We ran PBEsol on a neutral missing tungsten atom (v_W) (site 2 of 2) in TiWN2 (space group P3m1) (32-atom simulation cell, with respect to the elemental phases) and found that its formation energy is 2.00 eV.

We ran LDA on a substitutional platinum impurity at the ruthenium site (Pt_Ru) (next to 3 Sb and 6 U) in URuSb (space group P-62m) (on 1 of 9 sublattice sites) and found that its density of states within about 0.4 eV of the Fermi level is 2.094 states/eV per atom, its spin polarisation near the Fermi level is 66.75 %, its net spin moment of the cell is 19.55 μB and its largest spin moment on one atom is 1.873 μB.